Zr4Cu2In5 (space group P2/m, no. 10) was studied in r²SCAN, where its density of states at the Fermi level equals 0.68 per eV per atom.
Y3Rh2In3 (space group P-62m) was studied in r²SCAN, where its density of states at the Fermi level equals 0.55 per eV per atom.
CaScNi2Si4 (space group Amm2, no. 38) was studied in r²SCAN, where its density of states at the Fermi level equals 0.33 per eV per atom.
Ba3AuN (space group P2_1/m, no. 11) was studied in r²SCAN+rVV10, where its density of states at the Fermi level equals 0.50 per eV per atom.
BaRh3Si2 (space group P6/mmm) was studied in r²SCAN, where its density of states at the Fermi level equals 0.25 per eV per atom.
Ba2InRhO6 (space group Fm-3m, no. 225) was studied in r²SCAN, where its density of states at the Fermi level equals 0.41 per eV per atom.
Within r²SCAN, YIr2Ge2 (space group I4/mmm, no. 139) is found to have a density of states at the Fermi level of 0.34 per eV per atom.
Within r²SCAN, LaHfIn6 (space group P4/mmm, no. 123) is found to have a density of states at the Fermi level of 0.39 per eV per atom.
Ag2AuF (space group P4/mmm, no. 123) was studied in r²SCAN, where its density of states at the Fermi level equals 0.14 per eV per atom.
Within r²SCAN, MoAl5 (space group R-3c, no. 167) is found to have a density of states at the Fermi level of 0.23 per eV per atom.
CsNa4Cu3F12 (space group Im-3) was studied in r²SCAN, where its density of states at the Fermi level equals 0.76 per eV per atom.
Within r²SCAN, Zr2Zn3 (space group P4/mbm, no. 127) is found to have a density of states at the Fermi level of 0.28 per eV per atom.
Within r²SCAN, Pr2Co2SiC (space group Immm, no. 71) is found to have a density of states at the Fermi level of 0.38 per eV per atom.
Within r²SCAN, Li2CdPb (space group Fm-3m) is found to have a density of states at the Fermi level of 0.30 per eV per atom.
Within r²SCAN, SrMnIrGe2 (space group I-4m2, no. 119) is found to have a density of states at the Fermi level of 0.36 per eV per atom.
Within r²SCAN, Pt6SnTe2 (space group I4mm, no. 107) is found to have a density of states at the Fermi level of 0.32 per eV per atom.